DFT results

IrCoGa2 (P4/mmm), (110) surface, 4.2 Å film | HSE06 | work function: 4.83 eV
Cd2SSe (Pmmn), (010) surface, 11.0 Å film | LDA (remark: doubtful) | work function: 5.38 eV
Sr4Ca3, (110) thin film, thickness ≈ 10 Å, indexed as {110} in the underlying cubic cell | r2SCAN | work function: 2.63 eV
tetragonal Ru4AuAl5 (110) (P4/mmm), 8.6 Å thick film | LDA | work function: 4.91 eV
rhombohedral Zr2TaMoC4 (11-20) (R3m), 6.4 Å thick film | HSE06 | work function: 3.52 eV
hexagonal IrAl3 (0001) (P63/mmc), 15.5 Å thick film | HSE06 | work function: 3.66 eV
trigonal Mg6PtAg2 (10-11) (P-3m1), 14.7 Å thick film | HSE12s | work function: 3.37 eV
tetragonal Zr4GaSi (101) (P4/mcc), 8.3 Å thick film | r2SCAN+SOC | work function: 3.46 eV
hexagonal MnCuGa (11-20) (P-6m2), 4.1 Å thick film | r2SCAN | work function: 4.59 eV
ZrNbSb (Pnma), (100) surface, 11.0 Å film | HSEsol | work function: 2.99 eV
hexagonal TaMoSi (10-10) (P-62m), 11.9 Å thick film | HSE06 | work function: 4.44 eV
NbMoS4, sheet, under +4% of biaxial strain in its plane | rev-vdW-DF2 | work function: 6.25 eV
MgAg3In3, (0001) thin film, thickness ≈ 11 Å, indices referred to the ordered cell, Zn substituted for the outermost In | r2SCAN | work function: 4.16 eV
orthorhombic Mn6Ga5Al (010) (Cmmm), 17.1 Å thick film | HSE06 | work function: 4.28 eV
VTa2NbC4 (R-3m), (11-20) surface, 4.6 Å film | PBEsol | work function: 4.21 eV
Co5NiCu (R3m), (11-20) surface, 4.9 Å film | PBEsol | work function: 4.52 eV
BaPtAuBi2, (100) thin film, ≈10-Å-thick layer, indices in the ordered crystal's lattice basis | HSE06 | work function: 3.69 eV
tetragonal LuPb2 (101) (I4/mmm), 14.5 Å thick film | LDA | work function: 4.14 eV
MgYPdAu (F-43m), (110) surface, 11.9 Å film | PBEsol | work function: 3.44 eV
PaO2 (Fm-3m), (110) surface, 5.7 Å film | PBEsol | work function: 2.07 eV
NP-LaPdSn (001), 4.0 Å thick film | r2SCAN+SOC | work function: 2.69 eV
Ti3W4, (0001) film, about 13 Å thick ({111} on the underlying cubic axes), with Re for the outermost W | r2SCAN | work function: 4.73 eV
rhombohedral Au2SnSb (11-20) (R3m), 10.3 Å thick film | MS-B86bl | work function: 4.28 eV
MgScRhPd, (110) film, about 11 Å thick, with Cd for the outermost Mg | LDA | work function: 4.39 eV
tetragonal AuZn4Ga (110) (P4/mmm), 4.8 Å thick film | PBEsol | work function: 4.53 eV
VHf2NbC4 (C2/m), (010) surface, 6.3 Å film | GAM | work function: 3.57 eV
hexagonal Zr3Co2PdAl3 (10-10) (P-62m), 6.0 Å thick film | PBEsol | work function: 3.65 eV
orthorhombic Zr2TiN (100) (Immm), 9.9 Å thick film | r2SCAN | work function: 2.80 eV
SrScIn, (100) thin film, thickness ≈ 7 Å, indices referred to the ordered cell, Mg substituted for the outermost In | TM | work function: 3.03 eV
monoclinic Y2IrGe (010) (P21/m), 8.2 Å thick film | optB88-vdW | work function: 3.79 eV
orthorhombic SrCaGa2 (110) (Amm2), 9.1 Å thick film | r2SCAN | work function: 3.02 eV
cubic TaNi2Al (110) (Fm-3m), 6.3 Å thick film | HSE06 | work function: 4.41 eV